triclinic BaGe₃O₁₇Si₂Y₄ in P1̄, no. 2 by fully quasi-harmonic phonons in HSE06 (with r2SCAN's k-mesh correction) => mean linear thermal expansivity at T = 300 K from fully quasi-harmonic HSE06 phonons 3.8 ppm/K
hexagonal BRu₂ in P6₃/mmc, no. 194, (0001) surface by DFT (r2SCAN) => specific surface energy 2.63 J/m2
orthorhombic O₁₇Pb₁₅Ti in Pmm2, no. 25 by r2SCAN+rVV10 => atomic volume 18.6 Å³/atom
rhombohedral CsRb₂Re₄Te₁₀Tl in R3, no. 146, temperature: 300 by r2SCAN+rVV10 => κph ∥ c (300 K, BTE, r2SCAN) 0.16 W m-1 K-1
tetragonal Bi₂Mg₅Sb₈ in I4₁22, no. 98, temperature: 900, bands: hse06, doping: 19 by Boltzmann transport at a constant relaxation time (r2SCAN's bands fitted to HSE06's, with spin-orbit coupling) => thermoelectric power from the band structure alone for 10¹⁹ holes/cm³ at 900 K 480 μV K⁻¹, conductivity effective mass m*c for 10¹⁹ cm⁻³ p-type doping at 900 K 0.87 m_e, p-type complexity factor Nv*K* at 900 K and p = 10¹⁹ cm⁻³ 2.1, peak thermoelectric power factor (PF) for holes at 900 K with a constant relaxation time of 10 fs 33.4 μW/(cm K²), maximum p-type power factor along the best axis at 900 K (τ = 10 fs) 40.4 μW/(cm K²), p-type power factor anisotropy at 900 K (best-axis peak over worst-axis value at the same doping) 2.1
BeSiO3 in Ibam, (110) surface by DFT (r2SCAN) => specific surface energy 1.30 J/m2
hexagonal Al₄Ho₃Sc₂ in P6₃/mcm, no. 193 by DFT (r2SCAN) => formation energy from the elements -0.38 eV per atom
B-tantalum(V) oxide by r2SCANh => magnetic moment 0.00 μB per atom
tetragonal Ba₂CaSb₂ in I4̄2d, no. 122 by r2SCAN+rVV10 => computed band gap 0.47 eV
tetragonal AgBa₂O₄Sc in P4/mmm, no. 123 by DFT (r2SCAN) => crystallographic density Dx 5.71 g/cm3, formation energy ΔEcp relative to the most competing phases -12 meV atom⁻¹, atomization energy per atom 5.49 eV per atom
tetragonal Pb₄Se₅Sr in I4/m, no. 87, temperature: 300 by Boltzmann equation in r2SCAN+rVV10 => average lattice thermal conductivity at 300 K from the Boltzmann transport equation with r2SCAN 1.27 W m-1 K-1, lowest directional κL at 300 K (r2SCAN, phonon BTE) 1.18 W m-1 K-1, max-to-min anisotropy ratio of the phonon thermal conductivity at 300 K from r²SCAN BTE calculations 1.21, ⟨Γ/ω⟩ (phonon BTE, r2SCAN, 300 K) 7.28 %, coherence fraction κC/(κP + κC) at 300 K from r2SCAN BTE calculations 21.60 %
tetragonal AsSiTa in P4/nmm, no. 129 by DFT (r2SCAN) => computed band gap 0.00 eV
trigonal Pt₃Te₄ in P3̄m1, no. 164 by r2SCAN+D4 => bulk modulus B0 80 GPa
trigonal Mo₂NbTc₃ in P3̄m1, no. 164, (112̄0) surface by r2SCAN+rVV10 => work function Φ 4.64 eV
monoclinic As₃Ta₄ in C2/m, no. 12 by r2SCAN+rVV10 => magnetic moment 0.00 μB per atom
orthorhombic BiTe₂Y₃ in Immm, no. 71, spin-orbit: if heavy by Ziman's formula (on r2SCAN's electron-phonon coupling, with PBEsol's spin-orbit correction) => phonon-limited TCR at 300 K (r2SCAN, including any SOC correction) 0.345 % per K